{"formula": "Nb2Rh", "sg": "I4/mcm, no. 140", "xc": "PET-MAD-S 1.6 (machine-learned potential)", "K0 [GPa]": 193}
{"formula": "I2NbSSe", "sg": "P-1, no. 2", "xc": "rVV10", "K0 [GPa]": 24}
{"formula": "W3TeO12", "sg": "R-3", "xc": "MACE-MPA-0 (machine-learned potential)", "K0 [GPa]": 52}
{"formula": "Hf2TiAl3", "sg": "P63/mmc", "xc": "DFT-PBEsol", "K0 [GPa]": 120}
{"formula": "Al2NPTi6", "sg": "C2/m, no. 12", "xc": "SevenNet-0 (machine-learned potential)", "K0 [GPa]": 117}
{"formula": "Ti2VC2", "sg": "C2/m", "xc": "PET-OMAD-S (machine-learned potential)", "K0 [GPa]": 192}
{"formula": "Cl6Cs2MnTl", "sg": "Fm-3m, no. 225", "xc": "SevenNet-l3i5 (machine-learned potential)", "K0 [GPa]": 22}
{"formula": "AgIn2MnS3Se", "sg": "Cm, no. 8", "xc": "MACE-MPA-0 (machine-learned potential)", "K0 [GPa]": 44}
{"formula": "Ag3AuHg4S4", "sg": "P-1", "xc": "MACE-MPA-0 (machine-learned potential)", "K0 [GPa]": 18}
{"formula": "Ag7Au2Cu", "sg": "Pm, no. 6", "xc": "EAM (force field)", "K0 [GPa]": 113}
{"formula": "AlCo2Ta2", "sg": "P4/mbm, no. 127", "xc": "SevenNet-0 (machine-learned potential)", "K0 [GPa]": 206}
{"formula": "CdPb2Se3", "sg": "Immm, no. 71", "xc": "DFT-PBEsol", "K0 [GPa]": 58}
{"formula": "Ta2TiNb3W8Cr2", "sg": "Pm", "xc": "PET-OMat-S (machine-learned potential)", "K0 [GPa]": 234}
{"formula": "RbKZn2P2", "sg": "P-3m1", "xc": "DFT-PBEsol", "K0 [GPa]": 40}
{"formula": "AgBa2O6Sb", "sg": "I4/m, no. 87", "xc": "DFT-HSE06", "K0 [GPa]": 112}
{"formula": "Al7Cu3Ru4", "sg": "P4/mmm, no. 123", "xc": "PET-OMat-S (machine-learned potential)", "K0 [GPa]": 157}